Calculated properties

| Crystal | Space group | Functional | Result |
|---|---|---|---|
| Ga4 Ni13 Sc6 | Im-3m | r2SCAN | average Bader volume per Sc atom 10.7 Å³; average Bader volume per Ni atom 14.7 Å³; average Bader volume per Ga atom 15.6 Å³ |
| Ti4Nb3Pd | Pmmm | r2SCAN | average Bader volume per Ti atom 11.9 Å³; average Bader volume per Nb atom 21.6 Å³; average Bader volume per Pd atom 22.6 Å³ |
| Ba1 F7 Sb1 | P2_1/c | r2SCAN | average Bader volume per Ba atom 24.9 Å³; average Bader volume per Sb atom 8.2 Å³; average Bader volume per F atom 15.1 Å³ |
| Ni2 Ru1 Zn1 | P4/mmm | r2SCAN | average Bader volume per Ni atom 11.2 Å³; average Bader volume per Ru atom 13.8 Å³; average Bader volume per Zn atom 11.3 Å³ |
| Ga1 In1 Sc4 Zn2 | R-3m | r2SCAN | average Bader volume per Sc atom 12.6 Å³; average Bader volume per Zn atom 23.6 Å³; average Bader volume per In atom 30.1 Å³; average Bader volume per Ga atom 27.9 Å³ |
| Fe2 K2 Na4 O5 | P4_2/mnm | r2SCAN+U | average Bader volume per K atom 20.8 Å³; average Bader volume per Na atom 9.1 Å³; average Bader volume per Fe atom 16.7 Å³; average Bader volume per O atom 19.7 Å³ |
| NbVMn2 | Fm-3m | r2SCAN | average Bader volume per Nb atom 15.6 Å³; average Bader volume per V atom 11.9 Å³; average Bader volume per Mn atom 14.8 Å³ |
| Hg1 O4 Rb2 Te1 | I-4 | r2SCAN+rVV10 | average Bader volume per Rb atom 29.0 Å³; average Bader volume per Hg atom 42.0 Å³; average Bader volume per Te atom 13.7 Å³; average Bader volume per O atom 20.6 Å³ |